GGA-PBE gives Al4GaInN6 (Pm) an alloy formation enthalpy from the Pm parent compounds InGa5N6 and InAl5N6 of -0.700 meV atom⁻¹.